First-principles data

InGaZnO4 in the amorphous phase, O atom (bonded to 4 In at 2.09 to 2.32 Å), undefected host, quenched structure no. 8 by LAK on r2SCAN geometries (remark: such values missed their lab check; a learned potential made the glass) => C_Q(¹⁷O) -1.91 MHz